First-principles data

Formula  Case  Theory  Remark  Back-bond strength as mean ICOHP before modification, Ir–Ir bonds that stay intact at surface Ir bonding to 1 added N [eV]  Average back-bond ICOHP to Ir after surface modification (unbroken bonds, surface Ir with 1 added N) [eV]
N-covered Ir(111) at a coverage of 3.9 N atoms/nm², starting from the clean surface  0.76 nm² slab cell  r2SCAN+rVV10  from a provisional projection  -1.53  -1.32